Simulation summary

Formula	Symmetry	Case	Functional	Remark	Result
bond-breaking step MoCl<sub>5</sub>* → MoCl<sub>4</sub>* + chlorine adatom on molybdenum (110) with a preadsorbed NH density of 10.7 nm⁻²	-	simulation cell of 1.12 nm² in the surface plane	rev-vdW-DF2	this method missed its lab check on clean surfaces' barriers; the barrier may be too high, as the path starts above the reactants' lowest state; the layer rearranges into a higher form than its reference, and a lower one may exist	apparent activation barrier, referenced to the gas-phase reactant -1.82 eV
amorphous HfO<sub>2</sub> film surface with an areal OH density of 6.7/nm²	-	reaction [C4H10O3P]H* + HfI4 → [C4H10O3P]HfI3* + HI at a full inhibitor layer of butylphosphonic acid (bound by BuPO3H2 + OH* → PC4H10O3* + H2O; 3.3 per nm²), supercell area 1.19 nm², p<sub>gas</sub> = 10 Pa	transition-state theory on ωB97M-V//r2SCAN+rVV10	not checked against measurements; one patch of a glass that a learned potential made; with estimated vibrations	Arrhenius desorption energy E<sub>des</sub> of the gaseous product, T = 250 °C 0.55 eV; log10 of the first-order rate constant for desorption of the gaseous product in s⁻¹ at 250 °C 10.2
CCHCH(O)CHCHCH ring adsorbed on Ir(111)	-	-	optB88-vdW//rev-vdW-DF2	the same calculation in rev-vdW-DF2 missed its lab check	formation energy w.r.t. H<sub>2</sub>O(g) + CH<sub>4</sub>(g) + H<sub>2</sub>(g) 6.18 eV
amorphous InGaZnO4	-	In atom (bonded to 5 O and 1 H; to 6 O without the defect; 2.08 Å from the defect) at an O vacancy holding one H (charge -1; as H on metal; the missing O was bonded to 3 In and 1 Zn; nearest metals Zn at 1.5 Å, Zn at 1.7 Å, Zn at 1.8 Å, Zn at 2.4 Å and Zn at 3.2 Å)	HSE06 on r2SCAN geometries	such values missed their lab check, which had only other elements; a learned potential made the glass; metals trap two of the electrons, and in HSE06 such forms are almost never as stable as charge +1; includes a lasting rearrangement of the glass	¹¹⁵In NMR quadrupolar coupling parameter C_Q 154 MHz
clean (111) surface of rhodium	-	surface Rh atom (bonded to 9 Rh, and to F of the adsorbate; level with the adsorbate-free surface's top heavy atom; one of 8 alike) beside reacted ClF3 (split into Cl (on Rh) and 3 × F (on Rh)), adsorbed at a surface density of 1.01 × 10¹⁴ per cm²	RPBE ΔSCF on r2SCAN+rVV10 geometries	its lab check passed, but had no case like this; other products may be lower	Rh 3d5/2 core-electron binding energy (CEBE) from E<sub>F</sub> on a scale anchored to one measured line 306.90 eV; Rh 3d5/2 chemical shift referenced to the substrate's own Rh 3d5/2 line -0.32 eV
zinc-blende AlAs	-	Fe dopant on an Al site (Fe<sub>Al</sub>), charge q = 0, 2S = 5, n<sub>def</sub> = 1×10²⁰ cm⁻³	PBEsol (partly with r2SCAN force constants) + T-matrix and Boltzmann transport	the same calculation in r2SCAN missed its lab check; leaves out scattering by the defect's spin or reorientation	mean inverse phonon lifetime at 0.5 THz from defect-induced force-constant changes alone 0.016 ns⁻¹; mean inverse phonon lifetime at 1 THz from defect-induced force-constant changes alone 0.30 ns⁻¹; mean inverse phonon lifetime at 1.5 THz from defect-induced force-constant changes alone 1.8 ns⁻¹; mean inverse phonon lifetime at 2 THz from defect-induced force-constant changes alone 7.9 ns⁻¹; mean inverse phonon lifetime at 3 THz from defect-induced force-constant changes alone 30 ns⁻¹; mean inverse phonon lifetime at 4 THz from defect-induced force-constant changes alone 37 ns⁻¹
SiO2 on Si(001) under 1.5% biaxial tension	-	Si atom (bonded to 4 O at 1.62 to 1.64 Å; 5.4 Å from the defect's centre; 4.0 Å into the amorphous SiO2 from the interface) at interstitial H (charge +1; 4.7 Å into the amorphous SiO2 from the interface) in a stack	r2SCAN ΔSCF on HSE06 geometries	atoms' shifts narrowly missed their lab check; one small model of the interface; the frozen core made Si's shifts 12% too large in test molecules	ΔE<sub>B</sub>(Si 2p) relative to the same atom in the defect-free system 0.52 eV
alpha-quartz SiO<sub>2</sub>	No. 154	Fe interstitial (Fe<sub>i</sub>), charge +2, spin 2, about C1 symmetry, nucleus: Si with 4 O at 1.58 to 1.67 Å, 2.85 Å from the atom with the most spin, mean of 2 alike	DD-PBE0 on HSE06 geometries	-	net spin within the atom's Voronoi cell 0.000 electrons
polar orthorhombic (Pca21) ZrO<sub>2</sub> with La on 6.25% of the cation sites and compensating vacancies on 1.56% of the O sites	-	(001) film, +3% biaxial strain, Zr<sub>30</sub>La<sub>2</sub>O<sub>63</sub> SQS cell, single domain, axis 1 = long axis, axis 3 ∥ P (fluorite reference)	PBEsol	not checked against measurements	stiffness coefficient C44 67 GPa; stiffness coefficient C55 29 GPa; stiffness coefficient C66 65 GPa
dissociation of aqueous [AsCl(OH)<sub>2</sub>] into H⁺ and [AsOCl(OH)]⁻	-	-	ωB97M-V/SMD//B3LYP-D4 with 12 explicit outer waters	this method missed its lab check; the method's mean absolute error on like measurements is 1.6 log units	acidity constant pK_a at 25 °C 7.0; standard Gibbs energy of reaction (Δ<sub>r</sub>G°) at 25 °C 40.2 kJ/mol
Ti-substituted Pca2₁ Hf<sub>0.5</sub>Zr<sub>0.5</sub>O<sub>2</sub>, 6.25% of cation sites	-	(001) layer under equibiaxial strain of -3%, one Hf<sub>15</sub>Zr<sub>15</sub>Ti<sub>2</sub>O<sub>64</sub> special quasi-random cell, domain-wall-free polarization reversal through the tetragonal phase	LDA	the same calculation in r2SCAN+rVV10 missed its lab check; real films switch at far lower fields	intrinsic coercive field from the maximum slope of the switching path, forward 15.8 MV/cm; intrinsic coercive field from the maximum slope of the switching path, backward 15.7 MV/cm
gaseous YCp3(NHMe2)	-	-	PBE0-D3(BJ)	-	dipole moment of the molecule, μ 3.98 D; highest occupied molecular orbital (HOMO) energy -5.34 eV; calculated HOMO–LUMO gap 4.87 eV; zero-point vibrational energy 913.3 kJ/mol; absolute entropy at 298 K (standard state) 589 J/(mol K); wavenumber of the strongest IR-active mode in the harmonic approximation 796 1/cm
wurtzite ZnO	-	F dopant on an O site (F<sub>O</sub>), charge state +1	PBEsol	-	separation between the fluorine atom and each of its 3 nearest zinc atoms 2.16 angstrom; stretching force constant between fluorine and each of its 3 nearest zinc atoms 0.8 eV/Å²; d(F–Zn) for the 4th nearest Zn atom 2.20 angstrom; spring constant along the line from fluorine to the 4th closest zinc atom 0.5 eV/Å²
reaction iPr-dad* → CH3CH(CH3)NCHCHNC(CH3)CH3* + H* on Al/Co-terminated CoAl(110)	-	iPr-dad: 1,4-diisopropyl-1,4-diazabutadiene	rev-vdW-DF2	not checked against measurements	energy change of the surface reaction, each species adsorbed on its own -0.17 eV
MoS<sub>2</sub> (2H polytype, P63/mmc) containing 7.7×10²⁰ P atoms per cm³ on 2.08% of its S lattice sites	-	layered bulk, periodic dopants (q = 0), undoped r2SCAN+rVV10 cell, w/o SOC	r2SCAN on r2SCAN+rVV10 geometries	not checked against measurements	shift of the valence band maximum on doping, referenced to the host atomic cores 0.097 eV; Bloch spectral weight of the VB edge 94 %; VBM weight on P 3.7 %; E<sub>C</sub>(doped) − E<sub>C</sub>(undoped) with the host cores aligned 0.023 eV; spectral weight retained by the conduction band edge 97 %; fraction of the conduction band edge state on phosphorus 0.1 %
the gas-phase dissociative electron attachment e⁻ + Rh(acac)(chd) → Rh(acac)⁻ + chd	-	acac: acetylacetonato, chd: 1,3-cyclohexadiene	B2GP-PLYP-D3(BJ)//ωB97X-D3(BJ)	not checked against measurements; a ground state's spin is unsure	minimum energy thermochemically required for the reaction at 0 K 3.17 eV